Calculated properties

rMS-RPBEl predicts that C1 Ga2 Hf2 (R-3m) has a formation energy of -0.59 eV/atom.

WC gives Pt5S (C2/m) a volume of 15.4 Å³/atom.

DFT (r2SCAN) predicts that scheelite SrWO4 (I41/a) has an electron effective mass of 3.01 m_e.

DFT-PBEsol gives thortveitite-type In2Si2O7 (under biaxial strain of -4.5% in the (010) plane) (remark: doubtful) a hole mass (harmonic mean over directions) of 2.035 m_e.